crystal	space group	case	method	remark	result
4H-SiC	P6_3mc, #186	germanium-vacancy pair (GeSi–VC), Si_h–C_k site pair, total magnetization 0 μ_B (q = +2) and 1 μ_B (q = +1)	HISS	the carrier changes its orbital on the way; such barriers missed their lab check, and real ones can be far lower	Eb (Marcus), electron capture, q = +2 0.47 eV; classical hole trapping barrier from configuration-coordinate potential energy curves, defect charge +1 before capture 0.71 eV; Marcus barrier height for hole trapping at the defect with charge +1 0.82 eV
EtCp* + O* → cyclo[C(CH2CH2)CHCHCHCH]* + OH* on Ir(100)	-	-	RPBE//rev-vdW-DF2	-	reaction barrier referenced to the separately adsorbed reactants 1.31 eV
HfO2 in the polar orthorhombic Pca2_1 structure with Al replacing 3.12% and Y replacing 3.12% of the cations, charge-balanced by vacancies on 1.56% of the O sites	-	σ = 0, Hf30AlYO63 SQS (one configuration), homogeneous P reversal through Pbcm, O anions traversing the metal planes	r2SCAN	not checked against measurements	polarization reversal barrier 161.3 meV per formula unit; energy of the switched state relative to the initial state, with the dopant sites unchanged -0.8 meV per formula unit; c-axis spontaneous polarization, half the polarization change on switching 71.8 μC/cm²
amorphous SiO2 bearing 4.1 OH groups per square nanometer	-	surface O atom (bonded to Si, and to Mo of the adsorbate; 0.5 Å below the adsorbate-free surface's top heavy atom; one of 2 alike) beside the adsorbed product of the step O-H* + (O)2MoCl3* → (O)3MoCl2* + HCl (earlier: MoCl5 binds at O-H and loses Cl as HCl, then the grafted group loses Cl as HCl to another O-H), surface coverage 0.69 nm⁻²	HSE06 ΔSCF on r²SCAN+rVV10 geometries	its lab check passed, but had no case like this; one small patch, and a learned potential made the glass; the surface is metastable, as it has a lower form; the product may have lower forms	EB(O 1s) (adsorbate-free surface E_vac = 0, calibrated to one experimental line) 537.74 eV; O 1s binding energy shift relative to the substrate peak -0.43 eV
MFM capacitor at V = 0 (film: Pca21 Hf0.5Zr0.5O2 (111), both electrodes: Ru (0001))	-	6 cation planes thick, ordered alloy, hcp Ru strained to fit the film, abrupt single-domain model, polarization counted from cubic fluorite, with Al in place of the metal of the electrode's first plane at its top interface, at the bottom electrode	RPBE on r²SCAN+rVV10 geometries	the same calculation in r2SCAN+rVV10 missed its lab check; includes any change in the interface's bonding	Φn(P away from electrode) − Φn(P toward electrode) -0.28 eV
stepped Cu(100) surface with a single Zr adatom at a close-packed step	-	-	transition-state theory on RPBE with r²SCAN+rVV10's prefactor	the same calculation in r2SCAN+rVV10 missed its lab check on barriers; the adatom is metastable, as it's lower once it enters or rearranges the surface	Γ_edge per path for hops along the step foot at 25 °C 5.6e+07 s⁻¹; Γ_edge per path for hops along the step foot at 100 °C 4.8e+08 s⁻¹; Γ_edge per path for hops along the step foot at 250 °C 5.7e+09 s⁻¹; Γ_edge per path for hops along the step foot at 400 °C 2.2e+10 s⁻¹
baddeleyite (ZrO2)	-	carbon interstitial (C_{i}), total magnetic moment 1 μB for q = -3 and 0 μB for q = -4, metastable configuration at q = -4	HSE06	one charge is never the lowest (negative U); the same atoms are lower as another defect; the host also self-traps holes; such energies were too low in their lab check	Eem for hole capture at q = -4 (vertical, if radiative) 2.75 eV
MgZnO2(Pmc21):Mo_Zn 6.25%, 1.3×10²¹ cm⁻³	-	ordered alloy, periodic array of neutral dopants, at the undoped r2SCAN lattice, second-lowest competing form, site symmetry m	r2SCAN	not checked against measurements	energy difference from the preferred form (site symmetry 1) 0.09 eV; mean Mo nearest-neighbour bond length 2.130 Å; shortest nearest-neighbour bond length at the molybdenum atom 2.017 Å; d_max(Mo–NN) 2.222 Å; off-centre displacement of molybdenum 0.29 Å; magnetic moment per dopant atom 3.93 Bohr magnetons
HfO2/SiO2/Si0.75Ge0.25(001) (channel strained to Si)	-	O atom (bonded to 2 Si at 1.62 Å with an angle of 147°; 3.4 Å from the defect's centre; 2.5 Å into the amorphous SiO2 from the Si0.75Ge0.25/SiO2 interface at the channel's upper face) at a Si dangling bond (backed by one Ge, one O and one Si) with added CH3 (charge 0; 0.2 Å into the amorphous SiO2 from the Si0.75Ge0.25/SiO2 interface at the channel's upper face) in a stack	r²SCAN ΔSCF on HSE06 geometries	atoms' shifts narrowly missed their lab check; one small model of the interface; the alloy is an ordered stand-in	O 1s core-level shift relative to the mean binding energy inside the defect-free amorphous SiO2 on the channel's upper face 0.00 eV
hydroxylated (-111)-oriented monoclinic HfO2 surface with 2.3 × 10¹⁴ terminal and 2.3 × 10¹⁴ bridging OH per cm²	-	band of the Hf-O stretch of O bonded to Hf and Mo (mixed with the skeletal bend at Mo bonded to five O; the lower in wavenumber of 2 such; 3 modes per cell) at the reacting site after the step O-MoO2Cl* + H2O → O-MoO2(OH)* + HCl (earlier: MoO2Cl2 binds at O-H and loses Cl as HCl), 1.3 nm² supercell	r²SCAN+rVV10	the product may have lower forms; less sure, as it couples to atoms that were held	weight of the assigned motion in the band 48 %
H interstitial close to the Ge(001)/SiO2 interface	-	on the a-SiO2 side, 1.0 Å from interface 2, bonds: 1 O at charge +1, 1 Ge at charge -1	HSE06	one site in one model; its rebonding leaves an atom further out short of a bond; its depth differs with its charge	integrated spin density in charge state -1 0.00 Bohr magnetons; distance from the H atom to its nearest bonded neighbor, Ge, in the -1 charge state 1.556 Å; atomic charge of H in the intrinsic atomic orbital basis, charge state -1 -0.09 e
an O vacancy in amorphous In-Si oxide (In:Si = 5:1)	-	mean over sites	HSE06	a learned potential made the glass; not checked against measurements; the RPA puts such levels lower in energy; leaves out sites that trap nothing, so probably too deep for the whole film; some of its traps are shallow in r2SCAN, and may ionise in a larger cell	(+2/0) thermodynamic transition level below the conduction band edge -0.56 eV; thermodynamic transition level ε(+2/0) measured downwards from the CBM, after any downhill hop in each charge state -0.75 eV; Ec − Et(+2/0), both charges kept at one site -0.41 eV
Ga1 N1	P6_3mc, #186	ordered B-for-Ga substitution (1 per 8 Ga sites), wurtzite phase, neutral Ga7BN8 cell with P3m1 symmetry, under uniaxial tensile stress in the [0001] direction	r2SCAN	-	d(B–N) of the most stretched bond at tensile strain ε = 0% 1.603 Å; d(B–N) of the most stretched bond at tensile strain ε = 1% 1.618 Å; d(B–N) of the most stretched bond at tensile strain ε = 2.5% 1.645 Å; d(B–N) of the most stretched bond at tensile strain ε = 5% 1.700 Å; d(B–N) of the most stretched bond at tensile strain ε = 6.2% 1.757 Å; d(B–N) of the most stretched bond at tensile strain ε = 7.5% 1.818 Å
SiH3SiHSiH3 adsorbed on Cl-precovered (8.9 nm⁻²) Si-terminated Mo3Si(110)	-	1.35 nm² surface supercell	r²SCAN+rVV10//rev-vdW-DF2	the same calculation in rev-vdW-DF2 missed its lab check on clean surfaces; the layer rearranges into a higher form than its reference, and a lower one may exist; an adsorbate has partly split	ΔE_ads relative to the clean surface (positive = weaker adsorption) 2.62 eV
aqueous cleavage of the Ti-N bond of Ti(OH)3-NHTi(OH)3 (a cluster model of the oxidised surface of a nitride of Ti) by NH2OH (by its O)	-	3 additional explicit H₂O, etchant at 1 mol L⁻¹, path starting with binding of the new group at the metal center	ωB97M-V/C-PCM//B3LYP-D4	this method missed its lab check; the change with temperature is unreliable; rough, as its top isn't a saddle; the metal has fewer neighbors than in many solids, so may react far more easily than its film; the metal may hold too few waters; ωB97M-V's barriers on metals are below measured ones; forms with a further bridge, which can be much lower, were left out	log10 of the Eyring rate constant per bond (s⁻¹) at 80 °C and 1 M etchant 9.3
amorphous gallium zinc oxide with an atomic Ga:Zn ratio of 1:1	-	Ga atom (bonded to 4 O; 3.14 Å from the defect) at an O vacancy holding two H (charge 0; as two H on metals; the missing O was bonded to 2 Ga and 1 Zn; nearest metals Ga at 1.8 Å, Zn at 2.0 Å, Zn at 3.0 Å, Zn at 3.1 Å and Ga at 3.2 Å)	HSE06 on r²SCAN geometries	such values missed their lab check; a learned potential made the glass; includes a lasting rearrangement of the glass	⁷¹Ga quadrupolar coupling constant C_Q 18.8 MHz
a single Ag adatom on Pt(111) under 3% of biaxial compression	-	-	PBEsol	the same calculation in r2SCAN+rVV10 missed its lab check on metal adatoms	E_ads (vs. isolated atom, negative = bound) -2.785 eV
4H-SiC:Se (P63mc, 1.56% of Si sites, [Se] = 7.6×10²⁰ cm⁻³)	-	neutral dopant in a periodic supercell, quasi-cubic site with 4 C neighbors, undoped r2SCAN lattice parameters, 3m site symmetry, without SOC	TASK on r²SCAN geometries	not checked against measurements; another form is close in energy, and other methods may prefer it	average energy of the Se p-derived conduction-band level, referenced to the valence band maximum 3.32 eV; bottom of the Se p level in the conduction band (above the valence band edge) 3.17 eV; upper edge of the Se p states within the conduction band, referred to the VBM 3.48 eV; filling of the Se p level in the conduction band 0.0 %; share on Se of the Se p level in the conduction band 29 %
HCO* on Cl-precovered Mo(321), 7.2 Cl nm⁻²	-	1.11 nm² surface supercell	RPBE//rev-vdW-DF2	the same calculation in rev-vdW-DF2 missed its lab check on clean surfaces	formation energy w.r.t. CH4(g) + H2O(g) + H2(g) 1.71 eV; ΔE_ads relative to the clean surface (positive = weaker adsorption) 0.82 eV
polar o-Hf0.75Zr0.25O2 with 12.5% of the cations replaced by Gd and 3.12% of the O sites left vacant as compensation	-	stress-free, one Hf21Zr7Gd4O62 SQS, homogeneous ferroelectric reversal along the tetragonal-mediated path	r²SCAN+rVV10	-	average displacement of the anions with respect to the cations 0.405 Å; effective charge of an anion over its travel -2.00 e
adsorbate-free Al(111) surface	-	ordered monolayer of the phosphonic acid C6H7O3P (R-PO(OH)2 → RPO3H* + ½ H2, R = phenyl), molecular coverage 4.15 nm⁻², 2 per periodic cell	rev-vdW-DF2	not checked against measurements; a thicker slab binds a little more weakly	average reaction energy per adsorbate (uncoated surface and gas as reference, negative = favourable) -2.80 eV; areal reaction energy ΔE/A (uncoated surface and gas as reference, ΔE < 0 favorable) -11.6 eV/nm²
cubic B1 N1	F-43m, #216	boron-site manganese (MnB), charge +2, spin 1, about Td symmetry, nucleus: N with 3 B at 1.58 Å and 1 Mn at 1.73 Å, 1.73 Å from the atom with the most spin, mean of 4 alike	HSE06	-	atomic p spin population ρp (PAW sphere) -0.066 electrons
Si dangling bond (backed by two Si and one O) with added F near the interface of SiO2 on Si0.75Ge0.25(001) strained to Si	-	Si0.75Ge0.25 side of interface 2, d = 0.8 Å	HSE06	one site in one model; shallow levels aren't counted; a lower structure may be missing	thermodynamically stable charge state for all Fermi levels in the Si0.75Ge0.25 gap 0.00 e
gaseous Al(CH3CH(CH3)O)(OH)2	-	-	ωB97X-D3(BJ)	-	net dipole moment 0.33 D
amorphous indium gallium oxide with an atomic In:Ga ratio of 1:2	-	In atom (neighbours O at 2.06, 2.11, 2.13, 2.15 and 2.22 Å; nearest metal Ga at 2.99 Å), quenched, defect-free, sample ID 5	r2SCAN	not checked against measurements; a learned potential made the glass	In 1s XPS binding energy shift (initial-state approximation) referenced to the mean of all In sites in the defect-free film 0.22 eV
COOH/Ru(10-15) with 1.8 preadsorbed C6H5C2H5 per nm²	-	1.69 nm² cell, PhEt: ethylbenzene	RPBE//rev-vdW-DF2	the same calculation in rev-vdW-DF2 missed its lab check on clean surfaces	formation energy w.r.t. H2O(g) + CH4(g) + H2(g) 1.34 eV
2H-AlN	-	lithium-magnesium pair (LiAl–MgAl), charge -1, spin 1, about Cs symmetry, nucleus: Al with 4 N at 1.85 to 1.91 Å, 1.85 Å from the atom with the most spin, mean of 2 alike	r²SCAN on HSE06 geometries	the isotropic part lacks core polarization	²⁷Al isotropic hyperfine coupling constant -14.5 MHz; ²⁷Al anisotropic hyperfine constant b (A∥ = a + 2b) 0.46 MHz
gas-phase protolysis MoH2Cp2 + H2O2 → MoH(OOH)Cp2 + H2	-	-	r²SCAN-D4//ωB97X-D3(BJ)	the same calculation in ωB97M-V missed its lab check on transition metals' reaction enthalpies	ΔrH(298 K) -26.2 kJ mol⁻¹
transfer of one hydrogen atom from SiHCl3* to the surface, leaving SiCl3*, on CoSi(100) (Co/Si-terminated, 3.4 preadsorbed CH2CHCH2/nm²)	-	1.17 nm² surface supercell	rev-vdW-DF2	this method missed its lab check on clean surfaces' barriers; the layer rearranges into a higher form than its reference, and a lower one may exist; the clean surface's value is doubtful	transition-state energy relative to that on the clean surface, both referenced to the gas phase 0.41 eV
cristobalite-like GeSe2	I-42d	Sb on Ge's site	DD-RSH-CAM	a charge may not be stable; this method missed its lab check on levels	zero-phonon energy for hole capture at a centre of charge 0 1.43 eV; lattice reorganization energy λ (h⁺ capture, initial q = 0) 0.76 eV; avg. phonon energy (h⁺ capture at q = 0) 15 meV; S (Huang–Rhys, lower bound) for h⁺ capture at q = 0 49.6; classical barrier ΔEb for non-radiative hole capture in the 0 charge state 0.15 eV; luminescence band maximum for radiative capture of a hole by the defect with charge 0 0.67 eV
hexagonal Nb1 Si2	P6_222, #180	In impurity, chemical-potential range limited by precipitation of the pure elements or by vacancies forming spontaneously, without other compounds as competing phases	PBEsol on r²SCAN geometries	the same calculation in r2SCAN missed its lab check	Q (V_Si mechanism, equilibrium, Nb-rich, from the most stable site) 2.48 eV; equilibrium activation energy Q for diffusion via Si vacancies in the Si-rich limit, measured from its lowest-energy site 3.46 eV
one Si atom on free-standing monolayer h-BN with a divacancy	-	at its deepest site	r²SCAN+rVV10	bonds of the sheet break open	d⊥ from the sheet midplane 0.00 Å; Si Bader charge 2.25 e; magnetic moment in the PAW sphere of Si 0.00 Bohr magnetons; nearest-neighbour Si(guest)–N(sheet) separation 1.77 Å; nearest-neighbour Si(guest)–B(sheet) separation 2.08 Å; maximum displacement d_max of any atom in the sheet 0.62 Å